Computed values

compound, space group, theory, result
Ba2SeH2, I4/mmm, WC, lowest optical phonon at the zone centre (negative if imaginary) 73.82 cm⁻¹
InSbCl6, P312, HSE06+D3, volume 29.6 Å³ per atom